Crystal; Space group; Case; Functional; Average isomer shift relative to Ir metal [mm/s]
IrRu2O6; P321; 193Ir Mössbauer resonance; r²SCAN; -0.97
IrLaSb; P-62m; 193Ir Mössbauer resonance; r²SCAN; 0.01
Ga2Ir3Mg3; Immm; 193Ir Mössbauer resonance; r²SCAN; -0.14
Ir5Fe; P2/m; 193Ir Mössbauer resonance; r²SCAN; 0.22
Sn3Ir2MgCa2; Cm; 193Ir Mössbauer resonance; r²SCAN; 0.19
Ir4Mg4La3; Immm; 193Ir Mössbauer resonance; r²SCAN; 1.95
Ir4RhCa2B4; Fmmm; 193Ir Mössbauer resonance; r²SCAN; 0.29
IrV; Cmmm; 193Ir Mössbauer resonance; r²SCAN; 1.29
Ir3Mg3Y2La; Amm2; 193Ir Mössbauer resonance; r²SCAN; 2.11
Ir6Co5Cr; Immm; 193Ir Mössbauer resonance; r²SCAN; 0.65
Zn7Ir3; C2/m; 193Ir Mössbauer resonance; r²SCAN; -0.99
YVIr2Sb2; Pmn21; 193Ir Mössbauer spectrum; r²SCAN; 0.43
Ir3WTi4; P4/mmm; 193Ir Mössbauer resonance; r²SCAN; 1.30
PdIr3Sr2Ge4; P-4m2; 193Ir Mössbauer resonance; r²SCAN; 0.50
Co2Rh4Ir3; C2/m; 193Ir Mössbauer spectrum; r²SCAN; 0.70
Pt2Ir5La12; C2/m; 193Ir Mössbauer resonance; r²SCAN; 3.28
Zn2Ir4Sr3; C2/m; 193Ir Mössbauer resonance; r²SCAN; 1.48
HfIr2; C2/m; 193Ir Mössbauer spectrum; r²SCAN; 0.56
IrTi; Amm2; 193Ir Mössbauer resonance; r²SCAN; 1.35
Ir3Rh2Fe3; Pmmm; 193Ir Mössbauer resonance; r²SCAN; 0.59
Ir6NpU; P4/mmm; 193Ir Mössbauer resonance; r²SCAN; 0.65
MgTi2CoIr2Ga2; P-4m2; 193Ir Mössbauer spectrum; r²SCAN; 0.79
Ir3CoY2P4; P-4m2; 193Ir Mössbauer resonance; r²SCAN; 0.45
Ir6HfMg5; Cmmm; 193Ir Mössbauer resonance; r²SCAN; 0.03
Ti2NbIr5; Pbam; 193Ir Mössbauer spectrum; r²SCAN; 0.84
ZnIr4Ca2P3; P-4m2; 193Ir Mössbauer resonance; r²SCAN; 0.09
PdIr2RhLa6; R3; 193Ir Mössbauer resonance; r²SCAN; 3.50
Ir2RuW; Ama2; 193Ir Mössbauer resonance; r²SCAN; 0.72
Ir3VTi2; Pmmm; 193Ir Mössbauer resonance; r²SCAN; 1.27
Ir4ScLa2Si3; P-4m2; 193Ir Mössbauer resonance; r²SCAN; 0.79
Ir5AgS8; F-43m; 193Ir Mössbauer resonance; r²SCAN; -0.54
Ir2RhCo; Cm; 193Ir Mössbauer resonance; r²SCAN; 0.59